| Formula | Space group | Case | Theory | Remark | Result |
|---|---|---|---|---|---|
| Zn$_2$PBr | R3m, #160 | under biaxial strain of +2% in the (0001) plane, other dimensions fixed | PBE+D3(BJ) | - | mean nearest-neighbour distance 2.382 Å; shortest Br–X distance (X in the first shell) 2.666 Å; longest Br–neighbour distance in the first coordination sphere 2.666 Å |
| Sn$_3$PbS$_2$Se$_2$ | - | 2D sheet, -1.5% in-plane biaxial strain | PBEsol | - | mean nearest-neighbour distance 2.662 Å; height difference Δz between the highest and lowest atoms 2.924 Å; shortest Pb–X distance (X in the first shell) 2.685 Å; longest Pb–neighbour distance in the first coordination sphere 2.991 Å |
| La7Co3 | P63mc | on the lattice of La7Pd3 | PBE | - | mean nearest-neighbour distance 2.746 Å; average Co-site bond length (6 nearest neighbors) 2.950 Å |
| AgCuAl | Imm2, #44 | at the lattice parameters of NiCuAl | PBE | - | mean nearest-neighbour distance 2.495 Å; average Ag-site bond length (12 nearest neighbors) 2.610 Å |
| TiRuO$_4$ | P$\bar{4}$2$_1$m, #113 | under biaxial strain of +1% in the (100) plane, other dimensions fixed | r²SCAN | - | mean nearest-neighbour distance 1.941 Å; shortest Ru–X distance (X in the first shell) 1.946 Å; longest Ru–neighbour distance in the first coordination sphere 2.035 Å |
| In5N2As3 | R3m | +1.6% uniaxial strain along [0001], other dimensions held | r²SCAN | - | mean nearest-neighbour distance 2.373 Å; shortest In–X distance (X in the first shell) 2.172 Å; longest In–neighbour distance in the first coordination sphere 2.684 Å |
| AuInO$_3$ | C2/c, #15 | ε$_{biax}$ = -1% in the (010) plane | PBE | doubtful | mean nearest-neighbour distance 2.048 Å |
| Ruddlesden–Popper Sr$_3$Ru$_2$O$_7$ | I4/mmm, #139 | under biaxial strain of -2.25% in the (100) plane, other dimensions fixed | PBE | - | mean nearest-neighbour distance 2.096 Å; shortest O–X distance (X in the first shell) 1.941 Å; longest O–neighbour distance in the first coordination sphere 1.986 Å |